Relaxed structures from a DFT study of Ru substituting for Sc at the coincidence interface of Al3Sc(111) with N-terminated wurtzite AlN(000-1)

They can include metastable forms and reference structures, such as a clean host or a free molecule. Learned potentials proposed many of the starting structures, and made any amorphous part.

A slab (Al133N52RuSc26, net moment 6.4 μB), relaxed in r2SCAN with the first 42 atoms held:
212
Lattice="11.5584 0 0 -5.7792 10.0099 0 0 0 37.7" pbc="T T F"
N 8.093 0.797 13.529
N -0.288 1.554 13.53
Al 9.463 2.091 13.466
N 9.018 3.924 13.533
N 5.02 0.044 13.587
N 2.839 2.342 13.647
N 5.932 3.157 13.574
N 0.586 4.606 13.583
N 3.678 5.422 13.57
N 6.767 6.238 13.65
N -1.651 6.96 13.588
N 1.432 7.695 13.643
N 4.521 8.515 13.576
N -3.883 9.276 13.588
Al 3.24 0.523 14.183
Al 6.345 1.363 14.18
Al 1.031 2.829 14.208
Al 4.173 3.673 14.19
Al 7.252 4.425 14.202
Al -1.172 5.153 14.186
Al 1.919 5.875 14.188
Al 4.947 6.727 14.184
Al -3.413 7.491 14.183
Al -0.34 8.261 14.179
Al 2.761 9.023 14.195
Al 5.872 9.765 14.184
Al -2.12 7.066 16.731
Al -3.563 9.593 16.725
Al -0.656 9.577 16.728
Al 6.552 2.018 16.8
Al 0.74 2.106 16.828
Sc 3.612 2.074 16.824
Al 5.075 4.538 16.765
Al 7.989 4.525 16.83
Al -0.712 4.599 16.801
Al 2.209 4.629 16.763
Sc 6.587 7.032 16.822
Sc 0.801 7.121 16.827
Al 3.72 7.064 16.758
Al 2.271 9.589 16.826
Al 5.16 9.605 16.795
Sc 9.444 2.069 16.915
N 3.24 0.55 6.542
N 4.124 3.631 6.534
N 1.892 5.927 6.54
N 5.008 6.716 6.501
N -3.433 7.481 6.542
N -0.328 8.248 6.52
N 6.351 1.312 6.553
N 0.998 2.846 6.589
N 7.237 4.399 6.554
N -1.213 5.17 6.566
N 2.786 9.017 6.559
N 5.895 9.795 6.614
Al 5.07 0.016 6.835
N 9.461 2.09 6.814
Al 0.519 4.604 6.849
Al -1.601 6.952 6.843
Al 4.616 8.488 6.844
Al 8.087 0.833 6.873
Al -0.296 1.562 6.859
Al 2.733 2.362 6.863
Al 5.918 3.053 6.857
Al 9.06 3.909 6.875
Al 3.721 5.473 6.853
Al 6.728 6.217 6.851
Al 1.394 7.744 6.859
Al -3.929 9.295 6.877
N 4.981 0.037 8.81
Al 9.452 2.083 8.832
N 2.843 2.329 8.798
N 5.895 3.166 8.797
N 0.59 4.684 8.816
N 3.657 5.402 8.799
N 6.806 6.215 8.793
N -1.682 6.985 8.814
N 1.465 7.715 8.797
N 4.523 8.494 8.816
N -3.842 9.263 8.815
N 8.104 0.757 8.888
N 8.976 3.917 8.889
N -0.307 1.581 8.965
Al 6.319 1.326 9.183
Al 1.042 2.874 9.186
Al -1.202 5.192 9.195
Al 5 6.709 9.203
Al -0.334 8.254 9.205
Al 5.893 9.767 9.173
Al 3.244 0.541 9.295
Al 4.126 3.63 9.287
Al 7.218 4.434 9.29
Al 1.899 5.936 9.291
Al -3.424 7.479 9.295
Al 2.779 8.988 9.296
N 6.309 1.343 11.149
N 3.227 0.55 11.217
N 1.07 2.87 11.162
N 4.128 3.632 11.203
N 7.208 4.442 11.202
N -1.181 5.19 11.159
N 1.904 5.939 11.21
N 5.007 6.704 11.169
N -3.436 7.475 11.218
N -0.317 8.253 11.18
N 2.762 8.981 11.209
N 5.908 9.738 11.151
Al 8.073 0.78 11.544
Al -0.273 1.557 11.46
N 9.448 2.096 11.456
Al 5.015 0.04 11.64
Al 9.009 3.947 11.551
Al 0.578 4.636 11.643
Al -1.644 6.965 11.643
Al 4.556 8.501 11.639
Al 2.809 2.349 11.678
Al 5.908 3.13 11.656
Al 3.682 5.429 11.652
Al 6.768 6.224 11.681
Al 1.436 7.714 11.678
Al -3.891 9.273 11.657
Sc 0.805 0.428 19.221
Al 3.677 0.386 19.167
Sc 6.567 0.366 19.223
Al 9.47 0.384 19.203
Al -0.663 2.931 19.206
Al 2.207 2.933 19.17
Al 5.12 2.893 19.151
Al 7.976 2.894 19.205
Sc -2.147 5.418 19.221
Al 0.766 5.409 19.151
Sc 3.668 5.409 19.224
Al 6.543 5.38 19.172
Al -3.547 7.926 19.171
Al -0.682 7.912 19.169
Al 2.254 7.909 19.171
Al 5.119 7.923 19.151
Al -0.669 6.248 21.549
Al -0.658 1.237 21.566
Al 2.228 1.241 21.553
Al 5.116 1.23 21.555
Al 8.002 1.228 21.57
Al -2.118 3.744 21.565
Al 3.669 3.74 21.555
Sc 6.548 3.729 21.556
Sc 0.782 3.753 21.554
Al -3.563 6.242 21.558
Al 2.231 6.244 21.557
Al 5.116 6.239 21.561
Al -4.995 8.746 21.558
Sc -2.105 8.745 21.553
Al 0.784 8.74 21.559
Sc 3.674 8.739 21.557
Al 0.782 2.075 23.912
Sc 3.667 2.073 23.913
Al 6.561 2.067 23.945
Sc 9.454 2.075 23.937
Al -0.664 4.571 23.923
Al 2.23 4.575 23.92
Al 5.111 4.578 23.912
Al 7.995 4.571 23.918
Al -2.115 7.075 23.911
Sc 0.782 7.069 23.918
Al 3.678 7.07 23.916
Sc 6.561 7.074 23.942
Al -3.556 9.577 23.907
Al -0.653 9.584 23.93
Al 2.224 9.582 23.942
Al 5.115 9.576 23.919
Sc 0.783 0.403 26.248
Sc -2.132 5.412 26.237
Al 3.657 0.389 26.275
Sc 6.575 0.408 26.331
Al 9.469 0.435 26.327
Al -0.674 2.909 26.29
Al 2.247 2.896 26.275
Al 5.11 2.931 26.285
Al 8.013 2.919 26.332
Al 0.79 5.386 26.291
Sc 3.683 5.415 26.281
Al 6.552 5.378 26.306
Al -3.533 7.925 26.309
Al -0.678 7.889 26.275
Al 2.239 7.886 26.282
Al 5.111 7.921 26.312
Ru 0.781 3.612 28.238
Al 4.925 1.352 28.469
Al 0.781 8.493 28.466
Al -0.595 6.147 28.586
Al -3.591 6.247 28.602
Al -4.972 8.829 28.645
Al -0.588 1.342 28.72
Al 2.19 1.314 28.662
Al 8.249 1.406 28.684
Al -1.993 3.786 28.722
Al 3.556 3.757 28.707
Al 2.166 6.122 28.714
Al 5.04 6.216 28.701
Sc 3.644 8.771 28.684
Sc 6.533 3.721 28.77
Sc -2.048 8.75 28.782
Al 6.461 0.31 30.343
Al -0.283 4.477 30.744
Al -2.147 6.346 30.844
Al 0.944 2.182 30.936
Al 5.26 9.719 30.897
Sc 3.96 1.969 31.017
Al 3.599 7.049 31.04
Sc 6.572 7.137 30.953
Sc 0.698 7.276 30.998
Al 2.272 4.576 31.117
Al 4.93 4.68 31.053
Al -3.655 9.779 31.051

A slab (Al133N52RuSc26, net moment 6.4 μB), relaxed in r2SCAN with the first 42 atoms held:
212
Lattice="11.5584 0 0 -5.7792 10.0099 0 0 0 37.7" pbc="T T F"
N 8.093 0.797 13.529
N -0.288 1.554 13.53
Al 9.463 2.091 13.466
N 9.018 3.924 13.533
N 5.02 0.044 13.587
N 2.839 2.342 13.647
N 5.932 3.157 13.574
N 0.586 4.606 13.583
N 3.678 5.422 13.57
N 6.767 6.238 13.65
N -1.651 6.96 13.588
N 1.432 7.695 13.643
N 4.521 8.515 13.576
N -3.883 9.276 13.588
Al 3.24 0.523 14.183
Al 6.345 1.363 14.18
Al 1.031 2.829 14.208
Al 4.173 3.673 14.19
Al 7.252 4.425 14.202
Al -1.172 5.153 14.186
Al 1.919 5.875 14.188
Al 4.947 6.727 14.184
Al -3.413 7.491 14.183
Al -0.34 8.261 14.179
Al 2.761 9.023 14.195
Al 5.872 9.765 14.184
Al -2.12 7.066 16.731
Al -3.563 9.593 16.725
Al -0.656 9.577 16.728
Al 6.552 2.018 16.8
Al 0.74 2.106 16.828
Sc 3.612 2.074 16.824
Al 5.075 4.538 16.765
Al 7.989 4.525 16.83
Al -0.712 4.599 16.801
Al 2.209 4.629 16.763
Sc 6.587 7.032 16.822
Sc 0.801 7.121 16.827
Al 3.72 7.064 16.758
Al 2.271 9.589 16.826
Al 5.16 9.605 16.795
Sc 9.444 2.069 16.915
N 3.24 0.551 6.542
N 4.124 3.631 6.534
N 1.892 5.927 6.54
N 5.008 6.716 6.501
N -3.433 7.481 6.542
N -0.328 8.248 6.52
N 6.351 1.312 6.554
N 0.997 2.846 6.591
N 7.237 4.399 6.554
N -1.214 5.17 6.565
N 2.786 9.017 6.56
N 5.895 9.795 6.617
Al 5.07 0.016 6.836
N 9.461 2.09 6.815
Al 0.518 4.604 6.85
Al -1.601 6.952 6.843
Al 4.616 8.488 6.845
Al 8.087 0.833 6.874
Al -0.296 1.562 6.86
Al 2.733 2.363 6.863
Al 5.918 3.054 6.857
Al 9.06 3.909 6.875
Al 3.721 5.473 6.853
Al 6.728 6.217 6.851
Al 1.393 7.745 6.859
Al -3.929 9.295 6.878
N 4.981 0.037 8.81
Al 9.452 2.083 8.834
N 2.843 2.329 8.798
N 5.895 3.166 8.798
N 0.59 4.684 8.816
N 3.657 5.402 8.8
N 6.806 6.215 8.793
N -1.682 6.985 8.814
N 1.465 7.715 8.797
N 4.523 8.494 8.816
N -3.842 9.263 8.815
N 8.104 0.757 8.889
N 8.976 3.917 8.889
N -0.308 1.581 8.968
Al 6.318 1.326 9.183
Al 1.042 2.875 9.185
Al -1.202 5.192 9.195
Al 5 6.709 9.203
Al -0.334 8.254 9.206
Al 5.893 9.766 9.171
Al 3.244 0.541 9.296
Al 4.125 3.63 9.288
Al 7.218 4.434 9.29
Al 1.899 5.936 9.292
Al -3.424 7.479 9.295
Al 2.779 8.988 9.296
N 6.309 1.343 11.149
N 3.227 0.55 11.218
N 1.07 2.87 11.162
N 4.128 3.632 11.204
N 7.208 4.443 11.202
N -1.182 5.19 11.159
N 1.904 5.94 11.21
N 5.007 6.704 11.169
N -3.436 7.474 11.218
N -0.318 8.253 11.18
N 2.762 8.981 11.21
N 5.908 9.738 11.151
Al 8.073 0.78 11.544
Al -0.274 1.557 11.457
N 9.448 2.096 11.456
Al 5.014 0.041 11.64
Al 9.009 3.948 11.551
Al 0.578 4.636 11.643
Al -1.644 6.965 11.643
Al 4.556 8.501 11.639
Al 2.809 2.349 11.678
Al 5.908 3.131 11.656
Al 3.682 5.429 11.652
Al 6.768 6.224 11.681
Al 1.436 7.714 11.679
Al -3.891 9.273 11.657
Al 5.12 7.923 19.149
Sc 0.804 0.429 19.219
Al 3.676 0.388 19.169
Sc 6.568 0.367 19.221
Al 9.47 0.385 19.201
Al -0.663 2.933 19.204
Al 2.206 2.934 19.169
Al 5.119 2.894 19.152
Al 7.976 2.898 19.206
Sc -2.147 5.419 19.225
Al 0.764 5.408 19.151
Sc 3.669 5.41 19.224
Al 6.545 5.38 19.173
Al -3.546 7.925 19.17
Al -0.684 7.911 19.168
Al 2.254 7.909 19.169
Sc 0.781 3.755 21.549
Al -0.658 1.242 21.564
Al 2.227 1.243 21.553
Al 5.114 1.232 21.552
Al 8.005 1.235 21.566
Al -2.115 3.749 21.574
Al 3.667 3.744 21.556
Sc 6.55 3.733 21.561
Al -3.553 6.237 21.567
Al -0.673 6.243 21.559
Al 2.229 6.243 21.557
Al 5.121 6.24 21.557
Al -4.992 8.742 21.551
Sc -2.105 8.742 21.553
Al 0.781 8.738 21.555
Sc 3.672 8.74 21.55
Al 0.78 2.077 23.907
Sc 3.67 2.075 23.918
Al 6.562 2.08 23.938
Sc 9.448 2.067 23.94
Al -0.671 4.576 23.934
Al 2.227 4.578 23.914
Al 5.115 4.578 23.913
Al 8.008 4.57 23.946
Al -2.107 7.067 23.932
Sc 0.785 7.081 23.921
Al 3.679 7.078 23.907
Sc 6.57 7.07 23.929
Al -3.554 9.574 23.897
Al -0.661 9.583 23.921
Al 2.221 9.585 23.93
Al 5.111 9.573 23.903
Sc 0.785 0.389 26.222
Al 3.653 0.372 26.256
Sc 6.534 0.438 26.269
Al 9.441 0.394 26.303
Al -0.686 2.882 26.305
Al 2.226 2.904 26.275
Al 5.133 2.947 26.282
Sc -2.094 5.394 26.327
Al 0.795 5.444 26.284
Sc 3.672 5.417 26.262
Al 6.569 5.389 26.333
Al -3.543 7.896 26.32
Al -0.631 7.925 26.313
Al 2.265 7.947 26.262
Al 5.15 7.892 26.25
Al 8.018 2.878 26.376
Ru 3.86 8.697 28.223
Al 4.885 1.362 28.477
Al 2.105 1.2 28.649
Al 10.861 1.151 28.627
Sc 0.793 3.76 28.578
Al -0.601 6.281 28.642
Al 0.986 8.748 28.58
Al 6.52 8.708 28.624
Al 3.642 3.865 28.678
Al -3.579 6.206 28.688
Al 5.1 6.295 28.661
Al 2.283 6.381 28.651
Sc -2.045 8.784 28.717
Al 8.156 1.124 28.808
Al -2.071 3.623 28.797
Sc 6.528 3.664 28.81
Al 6.136 0.429 30.543
Al 4.973 9.515 30.765
Al 0.521 1.986 30.947
Sc 3.6 2.087 30.916
Al -2.148 6.792 30.939
Al 3.656 7.221 30.864
Al -0.473 4.635 31.045
Al 4.861 4.741 31.046
Al 2.197 4.785 31.047
Sc 0.697 7.307 30.99
Al -3.838 9.63 30.988
Sc 6.579 6.999 31.056

A slab (Al133N52RuSc26, net moment 6.4 μB), relaxed in r2SCAN with the first 42 atoms held:
212
Lattice="11.5584 0 0 -5.7792 10.0099 0 0 0 37.7" pbc="T T F"
N 8.093 0.797 13.529
N -0.288 1.554 13.53
Al 9.463 2.091 13.466
N 9.018 3.924 13.533
N 5.02 0.044 13.587
N 2.839 2.342 13.647
N 5.932 3.157 13.574
N 0.586 4.606 13.583
N 3.678 5.422 13.57
N 6.767 6.238 13.65
N -1.651 6.96 13.588
N 1.432 7.695 13.643
N 4.521 8.515 13.576
N -3.883 9.276 13.588
Al 3.24 0.523 14.183
Al 6.345 1.363 14.18
Al 1.031 2.829 14.208
Al 4.173 3.673 14.19
Al 7.252 4.425 14.202
Al -1.172 5.153 14.186
Al 1.919 5.875 14.188
Al 4.947 6.727 14.184
Al -3.413 7.491 14.183
Al -0.34 8.261 14.179
Al 2.761 9.023 14.195
Al 5.872 9.765 14.184
Al -2.12 7.066 16.731
Al -3.563 9.593 16.725
Al -0.656 9.577 16.728
Al 6.552 2.018 16.8
Al 0.74 2.106 16.828
Sc 3.612 2.074 16.824
Al 5.075 4.538 16.765
Al 7.989 4.525 16.83
Al -0.712 4.599 16.801
Al 2.209 4.629 16.763
Sc 6.587 7.032 16.822
Sc 0.801 7.121 16.827
Al 3.72 7.064 16.758
Al 2.271 9.589 16.826
Al 5.16 9.605 16.795
Sc 9.444 2.069 16.915
N 3.24 0.551 6.542
N 4.124 3.631 6.535
N 1.892 5.927 6.54
N 5.008 6.716 6.501
N -3.433 7.481 6.543
N -0.328 8.248 6.521
N 6.351 1.312 6.554
N 0.997 2.846 6.591
N 7.237 4.399 6.555
N -1.214 5.17 6.566
N 2.786 9.017 6.56
N 5.895 9.795 6.617
Al 5.07 0.016 6.836
N 9.461 2.09 6.815
Al 0.518 4.604 6.85
Al -1.601 6.952 6.843
Al 4.616 8.488 6.845
Al 8.087 0.833 6.874
Al -0.297 1.562 6.86
Al 2.733 2.363 6.864
Al 5.918 3.053 6.858
Al 9.06 3.909 6.876
Al 3.721 5.473 6.853
Al 6.728 6.217 6.852
Al 1.393 7.744 6.859
Al -3.929 9.295 6.878
N 4.981 0.037 8.811
Al 9.452 2.083 8.834
N 2.843 2.329 8.799
N 5.895 3.166 8.798
N 0.59 4.684 8.816
N 3.656 5.402 8.8
N 6.806 6.215 8.793
N -1.682 6.985 8.815
N 1.465 7.715 8.797
N 4.523 8.494 8.816
N -3.842 9.263 8.815
N 8.104 0.757 8.889
N 8.976 3.917 8.889
N -0.308 1.581 8.967
Al 6.318 1.327 9.183
Al 1.042 2.874 9.185
Al -1.202 5.192 9.195
Al 5 6.709 9.203
Al -0.334 8.254 9.206
Al 5.893 9.766 9.172
Al 3.244 0.541 9.296
Al 4.125 3.63 9.288
Al 7.218 4.434 9.29
Al 1.899 5.936 9.292
Al -3.424 7.479 9.296
Al 2.779 8.988 9.296
N 6.309 1.343 11.149
N 3.227 0.55 11.218
N 1.07 2.87 11.162
N 4.128 3.632 11.204
N 7.208 4.443 11.203
N -1.182 5.19 11.159
N 1.904 5.94 11.21
N 5.007 6.704 11.169
N -3.436 7.475 11.219
N -0.318 8.253 11.18
N 2.762 8.981 11.21
N 5.908 9.738 11.151
Al 8.073 0.78 11.544
Al -0.274 1.557 11.458
N 9.448 2.096 11.456
Al 5.014 0.04 11.64
Al 9.009 3.948 11.551
Al 0.578 4.636 11.643
Al -1.644 6.965 11.643
Al 4.556 8.501 11.639
Al 2.809 2.349 11.678
Al 5.908 3.131 11.657
Al 3.682 5.429 11.652
Al 6.768 6.224 11.681
Al 1.436 7.714 11.679
Al -3.891 9.273 11.657
Al 5.118 2.894 19.15
Sc 0.807 0.429 19.224
Al 3.676 0.387 19.168
Sc 6.568 0.367 19.22
Al 9.473 0.382 19.202
Al -0.66 2.931 19.204
Al 2.207 2.933 19.17
Al 7.978 2.895 19.203
Sc -2.147 5.418 19.223
Al 0.767 5.408 19.151
Sc 3.671 5.409 19.224
Al 6.544 5.383 19.17
Al -3.546 7.928 19.171
Al -0.683 7.912 19.169
Al 2.255 7.909 19.172
Al 5.122 7.925 19.151
Sc 6.55 3.732 21.545
Al -0.65 1.237 21.573
Al 2.224 1.24 21.563
Al 5.111 1.231 21.551
Al 8.011 1.232 21.563
Al -2.111 3.745 21.568
Al 3.666 3.743 21.555
Sc 0.783 3.752 21.551
Al -3.562 6.247 21.558
Al -0.669 6.245 21.553
Al 2.233 6.243 21.555
Al 5.12 6.245 21.557
Sc -2.107 8.747 21.557
Al 0.785 8.74 21.554
Sc 3.68 8.741 21.556
Al -4.991 8.757 21.565
Al 0.78 2.064 23.933
Sc 3.672 2.069 23.921
Al 6.564 2.071 23.914
Sc 9.45 2.072 23.939
Al -0.659 4.571 23.923
Al 2.228 4.576 23.914
Al 5.115 4.58 23.9
Al 8.002 4.573 23.908
Al -2.11 7.076 23.914
Sc 0.786 7.077 23.914
Al 3.68 7.073 23.909
Sc 6.564 7.086 23.934
Al -3.556 9.583 23.936
Al -0.663 9.578 23.922
Al 2.233 9.579 23.925
Al 5.123 9.587 23.94
Sc 6.571 0.399 26.247
Al 5.135 2.925 26.232
Al 6.567 5.416 26.244
Sc 0.779 0.407 26.337
Al 3.692 0.417 26.317
Al -0.693 2.897 26.321
Al 2.256 2.889 26.299
Al 8.007 2.911 26.278
Sc -2.107 5.402 26.254
Al 0.789 5.414 26.274
Sc 3.676 5.41 26.263
Al -3.543 7.901 26.338
Al -0.687 7.914 26.269
Al 2.263 7.916 26.265
Al 5.132 7.909 26.329
Al 9.443 0.444 26.359
Ru 6.552 3.798 28.142
Al 0.795 8.576 28.461
Al 5.182 1.422 28.573
Sc 0.801 3.737 28.581
Al -0.675 6.194 28.617
Al 2.302 6.195 28.646
Al 2.251 1.242 28.701
Al 3.806 3.76 28.7
Al 5.193 6.142 28.674
Al 7.941 6.113 28.672
Al -4.967 8.707 28.679
Sc 3.629 8.765 28.691
Al 10.798 1.29 28.838
Al 7.94 1.46 28.774
Al 9.341 3.768 28.769
Sc -2.021 8.768 28.756
Al 6.349 0.077 30.554
Al -2.11 6.634 30.918
Al 3.771 6.896 30.945
Sc 0.828 7.115 30.905
Sc 3.859 1.945 31.011
Al 0.911 2.058 31.039
Al -0.457 4.535 31.011
Al 5.149 4.519 31.047
Sc 6.635 7.031 31.047
Al 5.267 9.547 30.954
Al 2.33 4.518 31.074
Al -3.651 9.605 31.1
